DFT results

4H-SiC in P63mc, B migration by the interstitial mechanism, path: the lowest for long-range travel within one plane, charge +3 | GGA-PBEsol (remark: a rival form or path lies close; not checked against measurements) | lowest principal value of the saddle's elastic dipole less the ground state's orientation average (positive if it expands the crystal) -0.8 eV | middle principal value of the saddle's elastic dipole less the ground state's orientation average (positive if it expands the crystal) 5.2 eV | highest principal value of the saddle's elastic dipole less the ground state's orientation average (positive if it expands the crystal) 9.6 eV